First-principles data

Crystal & System & Theory & Remark & Result \\
\hline
SiO₂ on the polar planes of SiC (4H polytype) & Si atom (bonded to 3 C at 1.90 to 1.91 Å and 1 Si at 2.59 Å; 2.8 Å from the defect's centre; 0.5 Å into the 4H-SiC from the interface at the Si face (0001) of 4H-SiC) at an O vacancy with added 2 H (charge +2; 1.2 Å into the amorphous SiO2 from the interface at the Si face (0001) of 4H-SiC) in a stack & PBEsol ΔSCF on HSE06 geometries & atoms' shifts narrowly missed their lab check; one small model of the interface; the passivant doesn't stay bonded at the defect; the frozen core made Si's shifts 12% too large in test molecules & XPS binding-energy shift of Si 2p from the same atom's defect-free value 0.56 eV; initial-state contribution to the Si 2p core-level shift relative to the same atom without the defect 0.97 eV; ΔE_B^final(Si 2p), screening term only, vs. the same atom without the defect -0.41 eV \\
(110)Si/SiO₂ structure & Si atom (bonded to 1 O at 1.66 Å and 3 Si at 2.32 to 2.35 Å; 4.3 Å from the defect's centre; 1.1 Å into the Si from the interface) at interstitial H (charge -1; 2.6 Å into the Si from the interface) in a stack & PBEsol ΔSCF on HSE06 geometries & atoms' shifts narrowly missed their lab check; one small model of the interface; the frozen core made Si's shifts 12% too large in test molecules & silicon 2p core-electron binding energy relative to its average inside the Si with the defect absent 0.22 eV; Si 2p binding energy shift due to initial-state effects, relative to the line averaged over the silicon interior before the defect is introduced -0.15 eV; final-state contribution to the Si 2p core-level shift relative to the mean line inside defect-free Si 0.37 eV \\